{"formula": "hexagonal close-packed titanium", "xc": "PW91", "in-plane ρλ product [10⁻¹⁶ Ω m²]": 12.66, "ρλ product along [001] [10⁻¹⁶ Ω m²]": 10.06}
{"formula": "Ca2N", "sg": "R-3m", "xc": "PBEsol", "in-plane ρλ product [10⁻¹⁶ Ω m²]": 21.93, "ρλ product along [001] [10⁻¹⁶ Ω m²]": 248.1}
{"formula": "intermetallic AlCu₃", "sg": "#187", "case": "fixed NiCu₃ cell", "xc": "r2SCAN", "in-plane ρλ product [10⁻¹⁶ Ω m²]": 9.151, "ρλ product along [001] [10⁻¹⁶ Ω m²]": 9.056}
{"formula": "HfTa2C3", "sg": "P-3m1", "xc": "PBEsol", "in-plane ρλ product [10⁻¹⁶ Ω m²]": 10.22, "ρλ product along [001] [10⁻¹⁶ Ω m²]": 10.90, "Poisson's ratio νH in the Hill approximation": 0.208, "aggregate compressional wave velocity VP [km/s]": 6.602, "polycrystalline transverse sound velocity [km/s]": 4.009, "Debye temperature from elastic constants [K]": 587.4}
{"formula": "zirconium tungsten nitride ZrWN", "sg": "#156", "case": "fixed TiWN cell", "xc": "PBEsol", "in-plane ρλ product [10⁻¹⁶ Ω m²]": 11.60, "ρλ product along [001] [10⁻¹⁶ Ω m²]": 9.373}
{"formula": "osbornite (titanium nitride)", "case": "uniaxial strain ∥ [111]: -1%", "xc": "PBEsol", "in-plane ρλ product [10⁻¹⁶ Ω m²]": 5.934, "ρλ product along [001] [10⁻¹⁶ Ω m²]": 5.819, "elastic strain energy [meV per atom]": 1.233, "uniaxial normal stress (compression negative) [GPa]": -4.361}
{"formula": "fcc Ir", "sg": "Fm-3m", "case": "+1.5% biaxial strain in the (001) plane", "xc": "PBEsol", "in-plane ρλ product [10⁻¹⁶ Ω m²]": 3.639, "ρλ product along [001] [10⁻¹⁶ Ω m²]": 3.863, "elastic strain energy [meV per atom]": 13.52, "mean biaxial stress (tension positive) [GPa]": 9.856}
{"formula": "tantalum molybdenum nitride Ta₂MoN₃", "sg": "#174", "xc": "r2SCAN", "in-plane ρλ product [10⁻¹⁶ Ω m²]": 12.42, "ρλ product along [001] [10⁻¹⁶ Ω m²]": 13.60, "Poisson's ratio νH in the Hill approximation": 0.301, "aggregate compressional wave velocity VP [km/s]": 6.370, "polycrystalline transverse sound velocity [km/s]": 3.396, "Debye temperature from elastic constants [K]": 504.7}
{"formula": "CsCl-type TiRu", "case": "(001) plane strained biaxially by +0.5%", "xc": "PBE+rVV10L", "in-plane ρλ product [10⁻¹⁶ Ω m²]": 15.35, "ρλ product along [001] [10⁻¹⁶ Ω m²]": 15.57, "elastic strain energy [meV per atom]": 0.982, "mean biaxial stress (tension positive) [GPa]": 2.257}
{"formula": "AlB2-type tantalum diboride", "xc": "r2SCAN", "in-plane ρλ product [10⁻¹⁶ Ω m²]": 5.826, "ρλ product along [001] [10⁻¹⁶ Ω m²]": 5.536}
{"formula": "hcp Mg", "sg": "P63/mmc", "xc": "PBEsol", "in-plane ρλ product [10⁻¹⁶ Ω m²]": 9.718, "ρλ product along [001] [10⁻¹⁶ Ω m²]": 8.838}
{"formula": "Sc2C", "sg": "R-3m", "xc": "r2SCAN", "in-plane ρλ product [10⁻¹⁶ Ω m²]": 20.76, "ρλ product along [001] [10⁻¹⁶ Ω m²]": 220.4}
{"formula": "Os", "sg": "P63/mmc", "xc": "PBEsol", "in-plane ρλ product [10⁻¹⁶ Ω m²]": 6.435, "ρλ product along [001] [10⁻¹⁶ Ω m²]": 4.306}
{"formula": "rock-salt lanthanum monosulfide", "case": "(001) plane strained biaxially by +1%", "xc": "PBEsol", "in-plane ρλ product [10⁻¹⁶ Ω m²]": 11.28, "ρλ product along [001] [10⁻¹⁶ Ω m²]": 10.69, "elastic strain energy [meV per atom]": 3.585, "mean biaxial stress (tension positive) [GPa]": 2.254}
{"formula": "intermetallic PtRu₂", "sg": "#164", "xc": "r2SCAN", "in-plane ρλ product [10⁻¹⁶ Ω m²]": 3.887, "ρλ product along [001] [10⁻¹⁶ Ω m²]": 8.254}
{"formula": "hexagonal molybdenum phosphide", "xc": "PBE", "in-plane ρλ product [10⁻¹⁶ Ω m²]": 12.56, "ρλ product along [001] [10⁻¹⁶ Ω m²]": 9.002}
{"formula": "Ru3Cu", "sg": "P-6m2", "xc": "r2SCAN", "in-plane ρλ product [10⁻¹⁶ Ω m²]": 5.488, "ρλ product along [001] [10⁻¹⁶ Ω m²]": 9.604}
{"formula": "Pd2AuAgSn", "sg": "P3m1", "xc": "PBEsol", "in-plane ρλ product [10⁻¹⁶ Ω m²]": 9.951, "ρλ product along [001] [10⁻¹⁶ Ω m²]": 11.94, "Poisson's ratio νH in the Hill approximation": 0.413, "aggregate compressional wave velocity VP [km/s]": 3.715, "polycrystalline transverse sound velocity [km/s]": 1.429, "Debye temperature from elastic constants [K]": 182.8}
{"formula": "rhodium aluminide", "sg": "#156", "xc": "PBEsol", "in-plane ρλ product [10⁻¹⁶ Ω m²]": 5.882, "ρλ product along [001] [10⁻¹⁶ Ω m²]": 19.80}
{"formula": "TiRhAl2", "sg": "P4/mmm", "xc": "PBE", "in-plane ρλ product [10⁻¹⁶ Ω m²]": 8.850, "ρλ product along [001] [10⁻¹⁶ Ω m²]": 15.61}
{"formula": "gamma-titanium aluminide", "case": "(001) plane strained biaxially by +1.5%", "xc": "r2SCAN", "in-plane ρλ product [10⁻¹⁶ Ω m²]": 8.479, "ρλ product along [001] [10⁻¹⁶ Ω m²]": 10.66, "mean biaxial stress (tension positive) [GPa]": 2.680}
{"formula": "α-calcium", "case": "-4.5% equibiaxial strain in (001), other strain components zero", "xc": "PBEsol", "in-plane ρλ product [10⁻¹⁶ Ω m²]": 12.89, "ρλ product along [001] [10⁻¹⁶ Ω m²]": 13.84, "elastic strain energy [meV per atom]": 21.29, "mean biaxial stress (tension positive) [GPa]": -2.030}
{"formula": "aluminum", "sg": "#225", "case": "uniaxial strain ∥ [001]: +2%", "xc": "vdW-DF", "in-plane ρλ product [10⁻¹⁶ Ω m²]": 5.133, "ρλ product along [001] [10⁻¹⁶ Ω m²]": 4.943, "elastic strain energy [meV per atom]": 2.191, "uniaxial normal stress (compression negative) [GPa]": 1.446}
{"formula": "hafnium zirconium titanium nitride HfZrTiN₃", "sg": "#107", "xc": "PBEsol", "in-plane ρλ product [10⁻¹⁶ Ω m²]": 6.332, "ρλ product along [001] [10⁻¹⁶ Ω m²]": 16.64, "Poisson's ratio νH in the Hill approximation": 0.245, "aggregate compressional wave velocity VP [km/s]": 7.396, "polycrystalline transverse sound velocity [km/s]": 4.298, "Debye temperature from elastic constants [K]": 639.0}